Calculated properties

HSE06 ΔSCF on r2SCAN+rVV10 geometries predicts that a Hf atom (in C6H18HfN3; bonded to 3 N, and to Si of the surface) of the adsorbed product of the step Si-H* + Hf(NMe2)4 → Si-Hf(NMe2)3* + HNMe2 on Si0.5Ge0.5(100)-(2×1), with one H on each dimer atom (coverage 0.82 per nm²) (remark: its lab check passed, but had no case like this; one random arrangement of the alloy; its calibration, in a metal, may not carry over; the product may have lower forms; less sure for a transition metal in a compound) has an EB(Hf 4f7/2) (adsorbate-free surface E_vac = 0, calibrated to one experimental line) of 19.96 eV.

transition-state theory with Eckart tunneling on r2SCAN-D4//ωB97X-D3(BJ) gives the formation of W(OH)₂Cl₄ from WOCl₄ and H₂O via gas-phase addition (remark: not checked against measurements; may be far slower at low pressure) a log10 k_HPL at 100 °C (k in cm³/molecule/s) of -22.6, a log10 k_HPL at 200 °C (k in cm³/molecule/s) of -20.7, a log10 k_HPL at 300 °C (k in cm³/molecule/s) of -19.4 and a log10 k_HPL at 400 °C (k in cm³/molecule/s) of -18.5.

r2SCAN ΔSCF gives a nearest-neighbor F_N–O_N pair in alpha-GaN (charge +1, atom: Ga with 2 N at 2.00 Å, 1 O at 2.11 Å, 1 F at 2.43 Å and 1 Ga at 2.70 Å, 2.1 Å from the defect) (remark: such values missed their lab check, which had only other elements) an EB(Ga 2p) − EB(Ga 2p, perfect crystal) of 0.37 eV, an initial-state contribution to the Ga 2p core-level shift relative to the perfect crystal of 0.64 eV and a screening contribution to the Ga 2p binding-energy shift with respect to the pristine crystal of -0.27 eV.

r²SCAN gives interstitial Al in Al2La (Fd-3m) (remark: not checked against measurements) an activation volume for migration of 1.2 Å3, a harmonic transition state theory (hTST) attempt frequency of 1.6 THz and an imaginary mode frequency at the transition state (absolute value) of 1.9 THz.

PBEsol predicts that a supported Ti_6 cluster on bare TaC(100) (unreacted on the surface) (remark: the same calculation in r2SCAN+rVV10 missed its lab check; its magnetic state differs between methods) has an energy of the heaped or upright form less the flat-lying form of 0.73 eV.

rev-vdW-DF2 predicts that the CH₂F₂ adsorbate on Rh(111) (remark: this method missed its lab check on binding energies) has an adsorption free energy in the harmonic approximation at 200 °C and 10 Pa of 0.83 eV, an adsorption free energy in the harmonic approximation at 300 °C and 10 Pa of 1.04 eV and an adsorption free energy in the harmonic approximation at 400 °C and 10 Pa of 1.24 eV.

r²SCAN gives Hf-site Tc in monoclinic HfO2 (net magnetization 1 μB (q = +2), 2 μB (q = +1)) a generalised configuration coordinate offset ΔQ between the +2 and +1 charge states of 2.04 amu^½ Å and a maximum ionic displacement between the +2 and +1 charge states of 0.10 angstrom.

PBEsol predicts that AgAuZn₂ (Fm3̄m, #225) (at the r2SCAN equilibrium geometry) has a product of bulk resistivity and electron mean free path, ρ₀λ, for constant mean free path of 8.49 ×10⁻¹⁶ Ω m².

transition-state theory on rev-vdW-DF2//r2SCAN+rVV10 gives MoCl5 adsorbed on a full inhibitor layer of butanoic acid (bound by nPrCOOH + NH2* → C4H7O2* + NH3; 4.3 per nm²), less one molecule per cell, on amorphous Si3N4 with 4.3 NH2 and 4.3 NH per nm² (1.16 nm² cell, gas at 10 Pa) (remark: not checked against measurements; one patch of a glass that a learned potential made; the slab has a lower form; with estimated vibrations) a common logarithm of the fraction of sites occupied by the intact molecule at equilibrium at 400 °C, disregarding reactions of -9.0.

optB88-vdW//r2SCAN+rVV10 predicts that tricarbonyl(trimethylenemethane)ruthenium adsorbed on a full inhibitor layer of bis(dimethylamino)dimethylsilane (bound by SiMe2(NMe2)2 + H* → SiC4H12N* + C2H7N; 1.4 per nm²), less one molecule per cell, on Cu2O(100) with 5.6 bridging OH per nm² (a model of copper's native oxide) (1.43 nm² cell) (remark: not checked against measurements) has a molecular E_ads, negative for exothermic adsorption of -0.82 eV.

transition-state theory on optB88-vdW//r2SCAN+rVV10 gives the reaction Ru(EtCp)(dmpd) → C14H19Ru* + H* (by C-H scission; Ru(EtCp)(dmpd) = (2,4-dimethylpentadienyl)(ethylcyclopentadienyl)ruthenium) at a full inhibitor layer of butanethiol (bound by BuSH → C4H9S* + ½ H2; 5.7 per nm²), less one molecule per cell, on clean Ru(0001) (supercell area 1.57 nm², p_gas = 10 Pa) (remark: not checked against measurements; a higher saddle may lie on the way; with estimated vibrations) an Arrhenius parameter Ea for the rate constant from the adsorbed state at 250 °C of 2.50 eV, a log10 k_fwd (k_fwd in s⁻¹, adsorbed reactant) at 250 °C of -10.1, a log10 of the backward rate constant (s⁻¹) at 250 °C of 10.0 and a log10 of the reactive sticking probability at 250 °C of -22.2.

optB88-vdW//rev-vdW-DF2 predicts that the H-transfer step from adsorbed NH₂ to the Mo(111) surface, NH₂* → NH* + H* (remark: not checked against measurements) has a ΔE_rxn (species adsorbed separately) of -0.22 eV.